Calculated properties

Compound	Symmetry	Case	Theory	Result
Mg2La2Pd	I4/mmm	+3% biaxial strain in the (001) plane	PET-MAD-S 1.6 (machine-learned potential)	energy relative to the unstrained cell 6.520 meV/atom; mean in-plane stress, positive in tension 1.303 GPa
AlAg2Ba2	Immm	-	PET-OMAD-S (machine-learned potential)	bulk modulus 27 GPa